Simulation summary

| compound | space group | case | method | result |
|---|---|---|---|---|
| GeSbCl | P3m1 | on the lattice of SnSbCl | PBEsol | electronic density of states near the Fermi level (within about 0.2 eV) 0.306 states/eV per atom; Fermi velocity averaged over the Fermi surface 3.946 10⁵ m/s |
| Ni2PdTiSi4 | Pm | biaxially strained by -2% in the (001) plane | revPBE | electronic density of states near the Fermi level (within about 0.2 eV) 0.591 states/eV per atom; strain energy E_s 5.405 meV/atom; average in-plane stress (tensile positive) -3.046 GPa |